With DFT-r2SCAN, we obtain for neutral V_Sc in orthorhombic ScAgZn₁₀ in Pmmm (scandium-rich environment) (remark: Another defect let the crystal relax to a form that is 35 meV per atom lower, so the crystal is unstable at 0 K, and these numbers are for the undistorted form) a formation energy of 2.55 eV.
Calculations on a (110) slab of monoclinic Ba₂Hf₃O₈ in C2/m (outermost layer O, subsurface O and Ba) with DFT-r2SCAN yield an outer atoms move out from slab middle (O) of -0.39 Å.
With DFT-r2SCAN, we obtain for a (021) slab of orthorhombic W₅Mo in Cmmm (outermost layer Mo, subsurface W and, on the other side, outermost layer W, subsurface W, W, W and W) a mean surface energy of 4.06 J/m² and a mean tensile surface stress averaged over directions of 3.0 N/m.
With DFT-HSE06, we obtain for a (101̄7) slab of rhombohedral ordered Mg₀.₅Cd₀.₅O in R3̄m (outermost layer a half-occupied layer of O, subsurface Mg, from the bulk band edges) an electron affinity of 3.51 eV.
With DFT-r2SCAN, we obtain for a (101̄0) slab of hexagonal GdZnIn in P6₃/mmc (outermost layer a half-occupied layer of Gd, subsurface ZnIn) a surface energy of 1.48 J/m².
Calculations on Bi_Tb in tetragonal TbBi₂O₄Br in P4/mmm with DFT-HSE06 (remark: further charges may be stable; 4f levels left out) yield a transition level above valence band (+2/0) of 0.44 eV and a transition level below conduction band (+2/0) of 1.84 eV.
With DFT-r2SCAN, we obtain for a (100) slab of tetragonal ordered CoGa₀.₇₅Al₀.₂₅ in P4/mmm (outermost layer Ga₃Al, subsurface 4 Co) a work function of 3.91 eV.
Calculations on a (101) slab of tetragonal ordered Ba₂.₅Sr₀.₅Mg₂ in P4/mmm (outermost layer Mg, subsurface Ba and Mg) with DFT-r2SCAN yield a work function of 2.70 eV.